First-principles data

crystal & system & method & remark & result \\
\hline
the gas-phase reaction Hf(CH3O)3Cp + cyclo[NHSiH2NHSiH2] → Hf(cyclo[NSiH2NHSiH2])(CH3O)2Cp + CH3OH & second reactant: a molecular model of a silazane ring of two Si; surface modeled: silicon nitride & ωB97M-V//ωB97X-D3(BJ) & - & Eckart tunneling coefficient of the highest-lying transition state at 100 °C 1.1; Eckart tunneling coefficient of the highest-lying transition state at 200 °C 1.1; Eckart tunneling coefficient of the highest-lying transition state at 300 °C 1.1; Eckart tunneling coefficient of the highest-lying transition state at 400 °C 1 \\
gas-phase abstraction Sc(MeCp)3 + H → Sc(cyclo[C(CH2)CHCHCHCH])(MeCp)2 + H2 & - & ωB97M-V//ωB97X-D3(BJ) & - & Eckart tunneling coefficient of the highest-lying transition state at 100 °C 2.5; Eckart tunneling coefficient of the highest-lying transition state at 200 °C 1.7; Eckart tunneling coefficient of the highest-lying transition state at 300 °C 1.5; Eckart tunneling coefficient of the highest-lying transition state at 400 °C 1.3 \\
gas-phase reaction CH3CH2OH + SiF(OSiH3)3 → HF + Si(OSiH3)3(OCH2CH3) & second reactant: a molecular model of a fluoride; surface modeled: silica & ωB97M-V//ωB97X-D3(BJ) & - & Eckart tunneling coefficient of the highest-lying transition state at 100 °C 1.1; Eckart tunneling coefficient of the highest-lying transition state at 200 °C 1.1; Eckart tunneling coefficient of the highest-lying transition state at 300 °C 1; Eckart tunneling coefficient of the highest-lying transition state at 400 °C 1 \\
gas-phase addition of NH$_{3}$ to MoOCl$_{3}$ to form Mo(NH$_{2}$)(OH)Cl$_{3}$ & - & ωB97M-V//ωB97X-D3(BJ) & - & Eckart tunneling coefficient of the highest-lying transition state at 100 °C 5.8; Eckart tunneling coefficient of the highest-lying transition state at 200 °C 2.7; Eckart tunneling coefficient of the highest-lying transition state at 300 °C 1.9; Eckart tunneling coefficient of the highest-lying transition state at 400 °C 1.6 \\
homogeneous gas reaction in which RhCl(PF3) oxidatively adds H2O to afford RhH(OH)Cl(PF3) & - & ωB97M-V//ωB97X-D3(BJ) & - & κ$_{Eckart}$ (singlet path, highest TS, 100 °C) 2.1; κ$_{Eckart}$ (singlet path, highest TS, 200 °C) 1.6; κ$_{Eckart}$ (singlet path, highest TS, 300 °C) 1.4; κ$_{Eckart}$ (singlet path, highest TS, 400 °C) 1.3 \\
the gas-phase reaction HfI4 + SiH(OSiH3)3 → Hf(Si(OSiH3)3)I3 + HI & second reactant: a molecular model of a hydride; surface modeled: silica & ωB97M-V//ωB97X-D3(BJ) & another of the model's groups binds in the highest saddle, which may lie too low & Eckart tunneling coefficient of the highest-lying transition state at 100 °C 1; Eckart tunneling coefficient of the highest-lying transition state at 200 °C 1; Eckart tunneling coefficient of the highest-lying transition state at 300 °C 1; Eckart tunneling coefficient of the highest-lying transition state at 400 °C 1 \\
gas-phase reaction HfCp2Cl2 + Si(OH)2(OSiH3)2 → Hf(OSi(OH)(OSiH3)2)Cp2Cl + HCl & second reactant: a molecular model of a geminal silanol; surface modeled: silica & ωB97M-V//ωB97X-D3(BJ) & - & Eckart tunneling coefficient of the highest-lying transition state at 100 °C 1; Eckart tunneling coefficient of the highest-lying transition state at 200 °C 1; Eckart tunneling coefficient of the highest-lying transition state at 300 °C 1; Eckart tunneling coefficient of the highest-lying transition state at 400 °C 1 \\
WOF$_{4}$ + HI → WOF$_{3}$I + HF (gas-phase protonolysis) & - & ωB97M-V//ωB97X-D3(BJ) & - & Eckart tunneling coefficient of the highest-lying transition state at 100 °C 1.3; Eckart tunneling coefficient of the highest-lying transition state at 200 °C 1.2; Eckart tunneling coefficient of the highest-lying transition state at 300 °C 1.1; Eckart tunneling coefficient of the highest-lying transition state at 400 °C 1.1 \\
the gas-phase addition Ta((CH3)3CN)(N(CH3)2)3 + SiH4 → TaH(SiH3NC(CH3)3)(N(CH3)2)3 & - & ωB97M-V//ωB97X-D3(BJ) & - & Eckart tunneling coefficient of the highest-lying transition state at 100 °C 1; Eckart tunneling coefficient of the highest-lying transition state at 200 °C 1; Eckart tunneling coefficient of the highest-lying transition state at 300 °C 1; Eckart tunneling coefficient of the highest-lying transition state at 400 °C 1 \\
gas-phase protolysis Ir(acac)(CO)2 + CH3OH → Ir(CH3O)(CO)2 + Hacac & Hacac: acetylacetone (enol), acac: acetylacetonate & ωB97M-V//ωB97X-D3(BJ) & - & Eckart tunneling coefficient of the highest-lying transition state at 100 °C 1; Eckart tunneling coefficient of the highest-lying transition state at 200 °C 1; Eckart tunneling coefficient of the highest-lying transition state at 300 °C 1; Eckart tunneling coefficient of the highest-lying transition state at 400 °C 1 \\
metathesis reaction MoO$_{2}$I$_{2}$ + Si$_{2}$H$_{6}$ → MoH(O)$_{2}$I + SiH$_{3}$SiH$_{2}$I in the gas phase & - & ωB97M-V//ωB97X-D3(BJ) & - & Eckart tunneling coefficient of the highest-lying transition state at 100 °C 1; Eckart tunneling coefficient of the highest-lying transition state at 200 °C 1; Eckart tunneling coefficient of the highest-lying transition state at 300 °C 1; Eckart tunneling coefficient of the highest-lying transition state at 400 °C 1 \\
gas-phase reaction HfI4 + cyclo[OSiH2OSiH2OSiH2OSiH2] → Hf(OSiH2OSiH2OSiH2OSiH2I)I3 & second reactant: a molecular model of a siloxane ring of four Si; surface modeled: silica & ωB97M-V//ωB97X-D3(BJ) & another of the model's groups binds in the highest saddle, which may lie too low & Eckart tunneling coefficient of the highest-lying transition state at 100 °C 1; Eckart tunneling coefficient of the highest-lying transition state at 200 °C 1; Eckart tunneling coefficient of the highest-lying transition state at 300 °C 1; Eckart tunneling coefficient of the highest-lying transition state at 400 °C 1 \\
gas-phase reaction HfCpCl3 + cyclo[NHSiH2NHSiH2] → Hf(cyclo[NSiH2NHSiH2])Cl3 + CpH & second reactant: a molecular model of a silazane ring of two Si; surface modeled: silicon nitride & ωB97M-V//ωB97X-D3(BJ) & - & Eckart tunneling coefficient of the highest-lying transition state at 100 °C 3.1; Eckart tunneling coefficient of the highest-lying transition state at 200 °C 1.9; Eckart tunneling coefficient of the highest-lying transition state at 300 °C 1.6; Eckart tunneling coefficient of the highest-lying transition state at 400 °C 1.4 \\
HfI$_{4}$ + CH$_{3}$OH → Hf(CH$_{3}$O)I$_{3}$ + HI (gas-phase protonolysis) & - & ωB97M-V//ωB97X-D3(BJ) & - & Eckart tunneling coefficient of the highest-lying transition state at 100 °C 0.96; Eckart tunneling coefficient of the highest-lying transition state at 200 °C 0.95; Eckart tunneling coefficient of the highest-lying transition state at 300 °C 0.95; Eckart tunneling coefficient of the highest-lying transition state at 400 °C 0.95 \\
metathesis reaction MoOF$_{4}$ + SiH$_{2}$Cl$_{2}$ → MoOClF$_{3}$ + SiH$_{2}$ClF in the gas phase & - & ωB97M-V//ωB97X-D3(BJ) & - & Eckart tunneling coefficient of the highest-lying transition state at 100 °C 1; Eckart tunneling coefficient of the highest-lying transition state at 200 °C 1; Eckart tunneling coefficient of the highest-lying transition state at 300 °C 1; Eckart tunneling coefficient of the highest-lying transition state at 400 °C 1 \\
vapor-phase oxidative addition (OA) step CoCl$_{2}$ + SiH$_{4}$ → CoH(SiH$_{3}$)Cl$_{2}$ & - & ωB97M-V//ωB97X-D3(BJ) & - & Eckart tunneling factor at the highest transition state (100 °C, sextet path) 3.9; Eckart tunneling factor at the highest transition state (200 °C, sextet path) 2.2; Eckart tunneling factor at the highest transition state (300 °C, sextet path) 1.7; Eckart tunneling factor at the highest transition state (400 °C, sextet path) 1.4 \\
metathesis reaction GeH$_{4}$ + Zn(C$_{2}$H$_{5}$)$_{2}$ → GeH$_{3}$CH$_{2}$CH$_{3}$ + ZnH(C$_{2}$H$_{5}$) in the gas phase & - & ωB97M-V//ωB97X-D3(BJ) & - & Eckart tunneling coefficient of the highest-lying transition state at 100 °C 1.1; Eckart tunneling coefficient of the highest-lying transition state at 200 °C 1.1; Eckart tunneling coefficient of the highest-lying transition state at 300 °C 1; Eckart tunneling coefficient of the highest-lying transition state at 400 °C 1 \\
gas-phase addition of H$_{2}$ to MoO$_{2}$F$_{2}$ to form MoH(O)(OH)F$_{2}$ & - & ωB97M-V//ωB97X-D3(BJ) & - & Eckart tunneling coefficient of the highest-lying transition state at 100 °C 13; Eckart tunneling coefficient of the highest-lying transition state at 200 °C 3.8; Eckart tunneling coefficient of the highest-lying transition state at 300 °C 2.3; Eckart tunneling coefficient of the highest-lying transition state at 400 °C 1.8 \\
gas-phase ligand exchange Ir(acac)(CO)2 + Al(C2H5)3 → Ir(C2H5)(CO)2 + Al(C2H5)2(acac) & acac: acetylacetonate & ωB97M-V//ωB97X-D3(BJ) & - & Eckart tunneling coefficient of the highest-lying transition state at 100 °C 1; Eckart tunneling coefficient of the highest-lying transition state at 200 °C 1; Eckart tunneling coefficient of the highest-lying transition state at 300 °C 1; Eckart tunneling coefficient of the highest-lying transition state at 400 °C 1 \\
the gas-phase reaction HfI4 + Si(OH)(NH2)3 → Hf(OSi(NH2)3)I3 + HI & second reactant: a molecular model of a silanol on nitride; surface modeled: silicon nitride & ωB97M-V//ωB97X-D3(BJ) & another of the model's groups binds in the highest saddle, which may lie too low & Eckart tunneling coefficient of the highest-lying transition state at 100 °C 1; Eckart tunneling coefficient of the highest-lying transition state at 200 °C 1; Eckart tunneling coefficient of the highest-lying transition state at 300 °C 1; Eckart tunneling coefficient of the highest-lying transition state at 400 °C 1 \\
gas-phase abstraction Ru(PhEt)(chd) + H → Ru(cyclo[CH2CHCHCHCHCH])(PhEt) + H2 & PhEt: ethylbenzene, chd: 1,3-cyclohexadiene & ωB97M-V//ωB97X-D3(BJ) & - & Eckart tunneling coefficient of the highest-lying transition state at 100 °C 2.2; Eckart tunneling coefficient of the highest-lying transition state at 200 °C 1.7; Eckart tunneling coefficient of the highest-lying transition state at 300 °C 1.4; Eckart tunneling coefficient of the highest-lying transition state at 400 °C 1.3 \\
the gas-phase silylation SiH2Cl2 + SiHCl3 → SiHCl2SiCl3 + H2 & - & ωB97M-V//ωB97X-D3(BJ) & - & Eckart tunneling coefficient of the highest-lying transition state at 100 °C 3.1; Eckart tunneling coefficient of the highest-lying transition state at 200 °C 1.9; Eckart tunneling coefficient of the highest-lying transition state at 300 °C 1.5; Eckart tunneling coefficient of the highest-lying transition state at 400 °C 1.3 \\
bimolecular gas-phase abstraction step H + RhH(CO)$_{4}$ → Rh(CO)$_{4}$ + H$_{2}$ & - & ωB97M-V//ωB97X-D3(BJ) & - & Eckart tunneling coefficient of the highest-lying transition state at 100 °C 1.1; Eckart tunneling coefficient of the highest-lying transition state at 200 °C 1.1; Eckart tunneling coefficient of the highest-lying transition state at 300 °C 1; Eckart tunneling coefficient of the highest-lying transition state at 400 °C 1 \\
the gas-phase protolysis NbCl5 + HN(CH3)2 → Nb(N(CH3)2)Cl4 + HCl & - & ωB97M-V//ωB97X-D3(BJ) & - & Eckart tunneling coefficient of the highest-lying transition state at 100 °C 1.3; Eckart tunneling coefficient of the highest-lying transition state at 200 °C 1.2; Eckart tunneling coefficient of the highest-lying transition state at 300 °C 1.1; Eckart tunneling coefficient of the highest-lying transition state at 400 °C 1.1 \\
MoO$_{2}$Cl$_{2}$ + HI → MoO$_{2}$ClI + HCl (gas-phase protonolysis) & - & ωB97M-V//ωB97X-D3(BJ) & - & Eckart tunneling coefficient of the highest-lying transition state at 100 °C 1.3; Eckart tunneling coefficient of the highest-lying transition state at 200 °C 1.2; Eckart tunneling coefficient of the highest-lying transition state at 300 °C 1.1; Eckart tunneling coefficient of the highest-lying transition state at 400 °C 1.1 \\
gas-phase reaction of MoCl$_{4}$ with CH$_{3}$CH(CH$_{3}$)OH to form Mo(CH$_{3}$CH(CH$_{3}$)O)Cl$_{3}$ by proton transfer and HCl elimination & - & ωB97M-V//ωB97X-D3(BJ) & - & Eckart tunneling coefficient of the highest-lying transition state at 100 °C 1; Eckart tunneling coefficient of the highest-lying transition state at 200 °C 1; Eckart tunneling coefficient of the highest-lying transition state at 300 °C 1; Eckart tunneling coefficient of the highest-lying transition state at 400 °C 1 \\
gas-phase oxidative addition Rh(MeCp) + NH3 → RhH(MeCp)(NH2) & - & ωB97M-V//ωB97X-D3(BJ) & - & Eckart tunneling coefficient at the highest-lying TS of the triplet channel at 100 °C 2.2; Eckart tunneling coefficient at the highest-lying TS of the triplet channel at 200 °C 1.6; Eckart tunneling coefficient at the highest-lying TS of the triplet channel at 300 °C 1.4; Eckart tunneling coefficient at the highest-lying TS of the triplet channel at 400 °C 1.3 \\
gas-phase silylation reaction SiF$_{4}$ + SiH$_{4}$ → SiH$_{3}$SiF$_{3}$ + HF & - & ωB97M-V//ωB97X-D3(BJ) & - & Eckart tunneling coefficient of the highest-lying transition state at 100 °C 2.4; Eckart tunneling coefficient of the highest-lying transition state at 200 °C 1.7; Eckart tunneling coefficient of the highest-lying transition state at 300 °C 1.4; Eckart tunneling coefficient of the highest-lying transition state at 400 °C 1.3 \\
gas-phase reaction Si(CH3)3(NHSi(CH3)3) + cyclo[NHSiH2NHSiH2] → Si(CH3)3(cyclo[NSiH2NHSiH2]) + Si(CH3)3(NH2) & second reactant: a molecular model of a silazane ring of two Si; surface modeled: silicon nitride & ωB97M-V//ωB97X-D3(BJ) & - & Eckart tunneling coefficient of the highest-lying transition state at 100 °C 1; Eckart tunneling coefficient of the highest-lying transition state at 200 °C 1; Eckart tunneling coefficient of the highest-lying transition state at 300 °C 1; Eckart tunneling coefficient of the highest-lying transition state at 400 °C 1 \\
the gas-phase reaction Ru(C2H5)Cp(CO)2 + Si(OH)(CH3)(OSiH3)2 → Ru(OSi(CH3)(OSiH3)2)Cp(CO)2 + C2H6 & second reactant: a molecular model of a silanol beside a methyl; surface modeled: a low-k organosilicate & ωB97M-V//ωB97X-D3(BJ) & - & Eckart tunneling coefficient of the highest-lying transition state at 100 °C 2.4; Eckart tunneling coefficient of the highest-lying transition state at 200 °C 1.7; Eckart tunneling coefficient of the highest-lying transition state at 300 °C 1.4; Eckart tunneling coefficient of the highest-lying transition state at 400 °C 1.3 \\
gas-phase oxidative addition Rh(EtCp) + NH3 → RhH(EtCp)(NH2) & - & ωB97M-V//ωB97X-D3(BJ) & - & Eckart tunneling coefficient at the highest-lying TS of the triplet channel at 100 °C 2.2; Eckart tunneling coefficient at the highest-lying TS of the triplet channel at 200 °C 1.6; Eckart tunneling coefficient at the highest-lying TS of the triplet channel at 300 °C 1.4; Eckart tunneling coefficient at the highest-lying TS of the triplet channel at 400 °C 1.3 \\
the gas-phase silylation ZnCl2 + SiH2Cl2 → Zn(SiHCl2)Cl + HCl & - & ωB97M-V//ωB97X-D3(BJ) & - & Eckart tunneling coefficient of the highest-lying transition state at 100 °C 2.5; Eckart tunneling coefficient of the highest-lying transition state at 200 °C 1.7; Eckart tunneling coefficient of the highest-lying transition state at 300 °C 1.4; Eckart tunneling coefficient of the highest-lying transition state at 400 °C 1.3 \\